DFT results

SnS2 (tin disulfide) [Pc, monoclinic], temperature: 300, carriers: holes, doping: 19 by r2SCAN's bands with HSE06+D3's correction to the gap (without spin-orbit coupling) → theoretical bandgap used in the calculation 1.46 eV
BeNH (beryllium imide) [P4/nmm, tetragonal], temperature: 300, carriers: electrons, doping: 19 by r2SCAN's bands with HSE06's correction to the gap (without spin-orbit coupling) → theoretical bandgap used in the calculation 4.63 eV
SrH2 (strontium hydride) [Fm-3m, cubic], temperature: 300, carriers: holes, doping: 19 by r2SCAN's bands with HSE06's correction to the gap (without spin-orbit coupling) → theoretical bandgap used in the calculation 1.77 eV
CaBe2P2 [P-3m1, trigonal], temperature: 300, carriers: holes, doping: 19 by r2SCAN's bands with HSE06's correction to the gap (without spin-orbit coupling) → theoretical bandgap used in the calculation 1.37 eV
CsCl-type CsH [Pm-3m], temperature: 300, carriers: holes, doping: 19 by r2SCAN's bands with HSE06's correction to the gap (without spin-orbit coupling) → theoretical bandgap used in the calculation 3.62 eV